Simulation summary

According to r²SCAN on r²SCAN+rVV10 geometries, the adsorbed product of the step O-H* + Hf(NMe2)4 → O-Hf(NMe2)3* + HNMe2 on hydroxylated monoclinic ZrO2 (-111) facet with 4.5 μ-OH groups per nm² (coverage 0.75 per nm²) (remark: the product may have lower forms) has a change in vacuum level on adsorption (after minus before) of -0.23 eV.
At the r²SCAN on r²SCAN+rVV10 geometries level, intact adsorbed HfCl4 on β-Si3N4(0001) slab terminated by 6.0 NH2 and 6.0 NH per square nanometer of surface (coverage 0.67 per nm²) shows a change in vacuum level on adsorption (after minus before) of 1.34 eV.
According to r²SCAN on r²SCAN+rVV10 geometries, reacted CF2 (split into CF (on Ga and O) and F (on Ga and Zn)) on bare amorphous InGaZnO4 (coverage 0.86 per nm²) (remark: one small patch, and a learned potential made the glass; other products may be lower) has a change in vacuum level on adsorption (after minus before) of -0.29 eV.
According to r²SCAN on r²SCAN+rVV10 geometries, reacted SiMe3(OMe) (split into C3H9OSi (on Si) and CH3 (on Si)) on unpassivated silicon (100) in the p(2×2) tilted-dimer structure (coverage 0.85 per nm²) (remark: other products may be lower) has a change in vacuum level on adsorption (after minus before) of -0.61 eV.
At the r²SCAN on r²SCAN+rVV10 geometries level, reacted NbCl5 (split into Cl4Nb (on Al and O) and Cl (on Al)) on clean (0001) face of Al2O3 in the alpha phase (coverage 0.73 per nm²) (remark: other products may be lower) shows a change in vacuum level on adsorption (after minus before) of 0.86 eV.
At the r²SCAN on r²SCAN+rVV10 geometries level, intact adsorbed Hf(OiPr)4 on α-cristobalite SiO2(101) with 4.9 single silanols per nm² (coverage 0.61 per nm²) (remark: at best metastable, as a reacted form is lower) shows a change in vacuum level on adsorption (after minus before) of -0.30 eV.
At the r²SCAN on r²SCAN+rVV10 geometries level, intact adsorbed MgCp2 on pristine AlN (10-10) facet (coverage 1.08 per nm²) (remark: partly dissociated, with a bond stretched by over 18%) shows a change in vacuum level on adsorption (after minus before) of -0.90 eV.
According to r²SCAN on r²SCAN+rVV10 geometries, intact adsorbed HfBr4 on a-HfO2 (6.7 OH/nm²) (coverage 0.84 per nm²) (remark: one small patch, and a learned potential made the glass) has a change in vacuum level on adsorption (after minus before) of 1.49 eV.
According to r²SCAN on r²SCAN+rVV10 geometries, the adsorbed product of the step MoO2Cl* → MoO2* + Cl* (earlier: MoO2Cl2 dissociates at its bond to Cl) on bare wurtzite ZnO(10-10) (coverage 0.75 per nm²) (remark: the product may have lower forms) has a change in vacuum level on adsorption (after minus before) of 0.84 eV.
According to r²SCAN on r²SCAN+rVV10 geometries, reacted tBuCOOH (turned into C5H11O2 (with H from the slab, on Si)) on H-terminated Si0.5Ge0.5(100)-(2×1) (one H per dimer atom) (coverage 0.82 per nm²) (remark: one random arrangement of the alloy; other products may be lower) has a change in vacuum level on adsorption (after minus before) of -0.30 eV.